Simulation summary

At the r2SCAN with HSE06 band edges level, Ba2BiSbO6 [C2/m] shows a p-type limit of E<sub>F</sub> − E<sub>V</sub> of 0.18 eV and an n-type doping limit below the CBM of 0.87 eV.
According to r²SCAN, a neutral Si vacancy in KSi [P-43n] (site 24i at 0.06 0.43 0.68, Si-rich) has a formation energy of the unrelaxed defect of 1.78 eV and a net magnetic moment change Δμ of 2 μ_B.